compound & case & method & remark & Rice-Wang change in work of separation per solute atom, solute on the Ta fracture surface (negative if embrittling) [eV] \\
\hline
Ru impurity at the coincidence-matched Rh(111)/Ta(110) (bcc) heterointerface & 1 solute per 0.75 nm², 6:5 surface unit cell match, twist angle 19.5°, Ta strain -0.4% and -2.4% & RPBE & the same calculation in r2SCAN missed its lab check; an idealized interface, with no sites tried inside the Ta; the conductor would break within itself first & -0.41 \\